First-principles data

TaGe (space group P6₃/mmc), pressure: 4 GPa, input prototype: NiAs by DFT (r2SCAN) (remark: doubtful: it includes the strain energy of another functional's geometry) → enthalpy relative to the zinc blende structure -1275 meV/atom